Calculated properties

KMgUCl6 (P-31c) / r²SCAN+U / magnitude of ms(U) with SOC: 2.61 μB / net spin magnetisation including spin-orbit coupling: 2.90 μB per formula unit